DFT results

Formula  Symmetry  Functional  Result
half-Heusler PbNiTi  No. 216  DFT-r2SCAN  atomic volume 18 Å³/atom
Tc₃CsSb₅  No. 191  DFT-r2SCAN  site magnetic moment (max.) 1.37 Bohr magnetons; saturation magnetization 0.20 T; absolute value of the spin polarization at E_F 8 %; min(E_non-FM) − E_FM 1 meV per magnetic atom
BaTeO₄  No. 15  DFT-r2SCAN  ΔE_f -1.9 eV/atom
CuAgSe  No. 12  r2SCAN+rVV10  G-modulus 15 GPa; modulus of elasticity in tension 40 GPa